First-principles data

With LDA (VWN), we obtain for beta-Zn2V2O7 (C2/m) (remark: doubtful) a m_e* of 1.27 m_e. With DFT (PBEsol), we obtain for tetragonal AuInGeSe4 (#82) (in the unit cell of AgInGeSe4) a m_e* of 0.05 m_e. Calculations on Al2TeO6 (P-31m) with r2SCAN meta-GGA yield a m_e* of 0.35 m_e. With SCAN, we obtain for tetragonal Na2AlH5 (#123) a m_e* of 0.44 m_e. With r2SCAN+D3(BJ), we obtain for triclinic C18H4Cl4As4S4 (#2) a m_e* of 2.91 m_e. Calculations on trigonal TiZr3S4Se4 (#156) with r2SCAN+D3(BJ) yield a m_e* of 0.60 m_e. Calculations on cubic hafnium(IV) nitride (#220) (-2.4% axial strain in the [111] direction) with HISS yield a m_e* of 0.39 m_e. Calculations on trigonal Li2ThBi2 (#164) with r2SCAN meta-GGA yield a m_e* of 0.46 m_e. Calculations on Zr3PtS6Se2 (P3m1) with r2SCAN+D3(BJ) yield a m_e* of 0.61 m_e. With r2SCAN meta-GGA, we obtain for monoclinic Sr2TeSeV4O16 (#12) (+1% axial strain in the [100] direction) a m_e* of 1.12 m_e. Calculations on C4H16B5NO11 (P1) (+1.5% biaxial strain in the (001) plane) with PBEsol+D3 yield a m_e* of 0.73 m_e. Calculations on Al3N2As (Cmc21) (+2.25% biaxial strain in the (001) plane, other dimensions held) with HSE06 hybrid DFT yield a m_e* of 0.33 m_e. With LDA+U, we obtain for triclinic C6H14Fe2N4O4Se2 (#2) (remark: doubtful) a m_e* of 8.89 m_e. With rVV10, we obtain for monoclinic C5FeO5 (#15) (at 2 gigapascals) (remark: doubtful: two programs disagree under rVV10) a m_e* of 4.40 m_e. Calculations on monoclinic CsBi4Te6 (cesium bismuth telluride) (#12) with r2SCAN meta-GGA yield a m_e* of 0.26 m_e. With DFT-LDA, we obtain for cubic AgTaO3 (silver tantalate) (#221) a m_e* of 0.33 m_e. Calculations on rhombohedral La2PbI2 (#166) with rev-vdW-DF2 (remark: doubtful: the gap is so narrow that the bands may be inverted) yield a m_e* of 0.33 m_e. With HSE06 hybrid DFT, we obtain for Ag2CdSiS3Te (Cm) (+2.4% biaxial strain in the (001) plane) a m_e* of 0.19 m_e. Calculations on tetragonal AuInS2 (#84) with LAK yield a m_e* of 1.32 m_e. With SCAN, we obtain for tetragonal BaCaMo2O8 (#82) (remark: doubtful) a m_e* of 2.39 m_e. With DFT (PBEsol), we obtain for InScN2 (Pmc21) a m_e* of 0.35 m_e. Calculations on triclinic Cu2AlGaSSe3 (#1) with DFT (PBEsol) yield a m_e* of 0.10 m_e. Calculations on monoclinic PdGeS2Se (#12) (+1.5% biaxial strain parallel to (010)) with rev-vdW-DF2 yield a m_e* of 0.38 m_e. Calculations on cubic Ag2HfSO6 (#225) (at 5 gigapascals) with r2SCAN meta-GGA yield a m_e* of 0.34 m_e. Calculations on tetragonal Zn2SeS (#115) with MVS yield a m_e* of 0.19 m_e. Calculations on rhombohedral SnGe6Se3Te4 (#160) with rev-vdW-DF2 (remark: doubtful: the gap is so narrow that the bands may be inverted) yield a m_e* of 0.36 m_e. With TASK, we obtain for orthorhombic LiSe (#64) a m_e* of 0.65 m_e. Calculations on monoclinic Ca2BiNbO6 (#12) (-1% axial strain in the [010] direction) with mBEEF yield a m_e* of 0.47 m_e. With rVV10, we obtain for triclinic C8H14O6Te2 (#2) a m_e* of 1.82 m_e. With rVV10, we obtain for C18H8N4O2 (C2/m) (at 0.5 GPa) (remark: doubtful) a m_e* of 1.29 m_e. Calculations on triclinic C14H14Cl2CdN2O (#2) with rVV10 (remark: doubtful) yield a m_e* of 2.96 m_e. Calculations on monoclinic C7H5P (#7) with DFT-LDA yield a m_e* of 2.44 m_e.